## LaRuSi (P4/nmm), (001) surface
r2SCAN+rVV10 results
surface energy: 0.58 J/m²